First-principles data

r²SCAN run on trigonal LiNbO3, [0001] axis strained uniaxially by -1.2% finished: lowest zone-center optical phonon frequency (negative if imaginary) = 155.3 1/cm, lattice thermal conductivity at room temperature, averaged over x, y and z = 4.638 W/mK, κ_L perpendicular to c at room temperature = 4.077 W/mK, phonon thermal conductivity along the c-axis at room temperature = 5.760 W/mK, orientation-averaged phonon thermal conductivity at room temperature for isotopically pure material = 4.645 W/mK [measured: unstrained LiNbO3 (R3c): thermal conductivity 4.5 W/(m K) (single crystal, in the basal plane, 300 K), thermal conductivity 4.4 W/(m K) (single crystal, along c, 300 K); unstrained LiNbO3 (trigonal, R3c): thermal conductivity 4.2 W/(m K) (298 K)]
HSEsol run on Cu1 Rh1 Te4 in P2/m finished: calculated band gap = 0.00 eV
optB86b-vdW run on Au1 Ir1 Ta1 in Imm2 (remark: doubtful: it includes the strain energy of another functional's geometry) finished: enthalpy of formation = -0.36 eV per atom
r²SCAN run on BaPd2P4 in I4/mmm finished: electrical resistivity at 300 K = 48.3 μΩ-cm
r²SCAN run on Ca1 Ga2 O4 in P2_1 finished: hole effective mass m_h* harmonically averaged over directions = 1.762 m_e
GGA-PBEsol run on Al1 As3 Ga2 In1 Sb1 in Cm, under biaxial strain of +1% in the (100) plane finished: E_strain = 2.079 meV per atom, mean in-plane stress (negative in compression) = 1.276 GPa
GW (G₀W₀@r²SCAN) run on ScGaAlN3 in Imm2, at 5 GPa finished: calculated E_g (direct) = 3.585 eV
DFT-LDA run on CoPt8 in I4/mmm, +0.75% biaxial strain in the (001) plane finished: density of states within about 0.2 eV of the Fermi energy = 1.490 states/eV per atom, spin polarization near E_F = -35.63 %, largest single-site spin moment (m_max) = 2.070 Bohr magnetons
optB86b-vdW run on Ge1 K3 Se3 in C2/m, under biaxial strain of -3.6% in the (010) plane finished: calculated E_g (direct) = 2.037 eV
HISS run on In4 Lu1 S8 Sc1 in C2/m, under biaxial strain of -2% in the (010) plane finished: density of states within about 0.4 eV of the Fermi energy = 0.323 states/eV per atom, E_strain = 4.540 meV per atom, mean in-plane stress (negative in compression) = -1.517 GPa
GGA-PBEsol run on La1 O4 Sb1 in I4_1/a finished: static dielectric constant = 21.9
r²SCAN run on Lu2 Nb1 Se8 Ta1 in C2 finished: lowest zone-center optical phonon frequency (negative if imaginary) = 58.28 1/cm
r²SCAN+SOC run on Y4AsSbBi2 in P2/m, on the lattice of Sc4AsSbBi2 finished: density of states within about 0.2 eV of the Fermi energy = 0.147 states/eV per atom
PBEsol+U+SOC run on F6 In1 Sb1 V1 in P3, under biaxial strain of +1% in the (0001) plane finished: largest single-site spin moment (m_max) = 2.721 Bohr magnetons, magnitude of the largest atomic orbital magnetic moment = 0.050 Bohr magnetons
Stillinger-Weber (force field) run on Cd6 S2 Se1 Te3 in Cm finished: volume = 29.6 A^3/atom
r²SCAN run on Ru3As7P5 in P1, +1% uniaxial strain along [010] (remark: doubtful) finished: mean electronic dielectric constant ε_∞ = 17.61, n_∞ (orientational average) = 4.197